Simulation summary

Q: What does r2SCAN+rVV10 give for the reaction Al-O + NH3 → Al-NH2 + H-O of one molecule with one Al-O bond in Al2O3 in the amorphous state (at one 1.75 Å bond picked for a low product, with the attacked Al bonded to 4 O, and the leaving O to 2 Al at an angle of 141° to the bond, in the product) (remark: a learned potential made the glass; other bonds change too; the molecule splits at another bond first; the attacked bond doesn't fully break)?
A: The net atomic charge on the attacked Al (Bader) is 2.48 e, the Bader charge on the leaving O atom is -1.50 e, the atoms-in-molecules (AIM) net charge of the molecule's nitrogen is -1.72 e and the Bader charge on the transferred H atom is 0.64 e.

Q: What does r2SCAN+rVV10 give for the reaction Al-O + NH3 → Al-NH2 + H-O of one molecule with one Al-O bond in Zr2Al2O7 in the amorphous state (at one 1.85 Å bond picked for a low transition state, with the attacked Al bonded to 5 O, and the leaving O to 1 Al and 3 Zr at angles of 91°, 101° and 110° to the bond, in the product) (remark: a learned potential made the glass; other bonds change too; the attacked bond doesn't fully break)?
A: The net atomic charge on the attacked Al (Bader) is 2.51 e, the Bader charge on the leaving O atom is -1.42 e, the atoms-in-molecules (AIM) net charge of the molecule's nitrogen is -1.55 e and the Bader charge on the transferred H atom is 0.63 e.